Simulation summary

formula & symmetry & functional & remark & mixing energy relative to Sr$_{4}$SnS$_{5}$ and Ba$_{4}$SnS$_{5}$ in the I4/m structure [meV atom⁻¹] \\
\hline
Ba$_{2}$Sr$_{2}$SnS$_{5}$ & Cm & vdW-DF2 & doubtful: the cell and its end members may not have kept one structure & 11.38 \\